Calculated properties

At the GGA-PBEsol level, Ag substituting for Zn in CaCu2Zn2 in I4/mmm, No. 139 (1 in 10) shows a near-Fermi-level density of states (DOS, window half-width ≈ 0.4 eV) of 0.434 states/eV per atom.
According to HSE, Si substituting for Ga in MAX-phase CGaV2 (1 in 8) has a near-Fermi-level density of states (DOS, window half-width ≈ 0.4 eV) of 0.394 states/eV per atom.
At the HSE level, AuCu3 in P63/mmc, No. 194 shows a near-Fermi-level density of states (DOS, window half-width ≈ 0.4 eV) of 0.254 states/eV per atom.
At the r²SCAN+SOC level, Pd2Sc3Zn7 in C2/m, No. 12 shows a near-Fermi-level density of states (DOS, window half-width ≈ 0.4 eV) of 0.687 states/eV per atom.
According to v2-sregTM, AgPt4 in I4/m, No. 87 has a near-Fermi-level density of states (DOS, window half-width ≈ 0.4 eV) of 1.084 states/eV per atom.
At the r²SCAN level, Mg2ScPd in Cmcm shows a near-Fermi-level density of states (DOS, window half-width ≈ 0.4 eV) of 0.598 states/eV per atom.
According to HSE, a neutral Ta-site vacancy in B6NbTa2 in P-31m, No. 162 (27-atom cell) has a near-Fermi-level density of states (DOS, window half-width ≈ 0.4 eV) of 0.197 states/eV per atom.
According to vdW-DF-cx, S7TeZr4 in Cm, No. 8 (remark: doubtful) has a near-Fermi-level density of states (DOS, window half-width ≈ 0.4 eV) of 0.195 states/eV per atom.
At the GGA-PBEsol level, a neutral Ta-on-Zn antisite in TaTi2Zn6 in P6/mmm, No. 191 (27-atom cell) shows a near-Fermi-level density of states (DOS, window half-width ≈ 0.4 eV) of 0.708 states/eV per atom.
At the MS0 level, Pb substituting for In in Ag6InAl in R-3 (1 in 4) shows a near-Fermi-level density of states (DOS, window half-width ≈ 0.4 eV) of 0.270 states/eV per atom.
At the GGA-PBEsol level, Cu2PtRh in P4/mmm, No. 123 shows a near-Fermi-level density of states (DOS, window half-width ≈ 0.4 eV) of 1.355 states/eV per atom.
At the GGA-PBEsol level, a neutral Zr-on-Cu antisite in CuNi4Zr in F-43m, No. 216 (24-atom cell) shows a near-Fermi-level density of states (DOS, window half-width ≈ 0.4 eV) of 0.683 states/eV per atom.